amorphous SiO2 film surface with an areal OH density of 4.1/nm², reaction [C6H5O]* + Ru(EtCp)2 → EtCp* + [C6H5O]Ru(EtCp) (Ru(EtCp)2 = bis(ethylcyclopentadienyl)ruthenium) at a full inhibitor layer of phenol (bound by phenol + OH* → C6H5O* + H2O; 4.1 per nm²), 1.45 nm² cell, gas at 10 Pa
functional: transition-state theory on optB88-vdW//r2SCAN+rVV10
remark: not checked against measurements; from a constrained structure, not a true saddle; one patch of a glass that a learned potential made; the final products' energy is unknown; the slab has a lower form; with estimated vibrations
log10(net TOF / s⁻¹) at 150 °C, without competing reactions: -58.3
log10(net TOF / s⁻¹) at 250 °C, without competing reactions: -47.8
log10(net TOF / s⁻¹) at 350 °C, without competing reactions: -40.7

bare TiN(100), MoCl5 adsorbed on a full inhibitor layer of 2,2,6,6-tetramethyl-3,5-heptanedione (enol) (bound by Hthd → C11H19O2* + ½ H2; 1.7 per nm²), less one molecule per cell,, 1.78 nm² cell, gas at 10 Pa
functional: transition-state theory on rev-vdW-DF2//r2SCAN+rVV10
remark: not checked against measurements; its electronic state is in doubt; with estimated vibrations
base-10 logarithm of the equilibrium fractional coverage of the intact adsorbate at 400 °C, without reactions: 0.0

amorphous HfO2 with 6.7 OH per nm², reaction O-H* + Hf(NEtMe)4 → O-Hf(NEtMe)3* + HNEtMe (Hf(NEtMe)4 = tetrakis(ethylmethylamido)hafnium), 1.19 nm² cell
functional: HSE06-D3(BJ)//r2SCAN+rVV10
remark: r2SCAN+rVV10 missed its lab check on barriers; one patch of a glass that a learned potential made
apparent barrier (transition state vs. separated reactants): -2.19 eV

Cu (100), bare, bis(ethylcyclopentadienyl)ruthenium adsorbed on a full inhibitor layer of (dimethylamino)trimethylsilane (bound by SiMe3(NMe2) → SiC5H14N* + ½ H2; 2.0 per nm²), 1.01 nm² cell
functional: transition-state theory on rev-vdW-DF2//r2SCAN+rVV10
remark: not checked against measurements; crowded by its periodic images; with estimated vibrations
Arrhenius Ea for molecular desorption at 250 °C: 0.62 eV
log10 of the molecular desorption rate constant in s⁻¹ at 150 °C: 10.9
log10 of the molecular desorption rate constant in s⁻¹ at 250 °C: 12.3

W (110), bare, tetrakis(dimethylamido)hafnium adsorbed on a full inhibitor layer of 1-hexene (bound by BuCHCH2 → C6H11* + ½ H2; 3.4 per nm²), less one molecule per cell,, 1.48 nm² cell, gas at 10 Pa
functional: transition-state theory on r2SCAN+rVV10
remark: not checked against measurements; with estimated vibrations
base-10 logarithm of the equilibrium fractional coverage of the intact adsorbate at 250 °C, without reactions: -7.1

bare Ru(0001), reaction Ru(tmm)(CO)3 → C7H5O3Ru* + H* (by C-H scission; Ru(tmm)(CO)3 = tricarbonyl(trimethylenemethane)ruthenium) at a full inhibitor layer of butyl(dimethylamino)dimethylsilane (bound by SiMe2(nBu)(NMe2) → SiC8H20N* + ½ H2; 1.9 per nm²), 1.57 nm² cell
functional: r2SCAN+rVV10
remark: the inhibitors move aside, over an unknown barrier
dTS(C–H), reacting atoms: 1.65 Å
dTS(C–Ru), reacting atoms: 2.10 Å
dTS(H–Ru), reacting atoms: 1.62 Å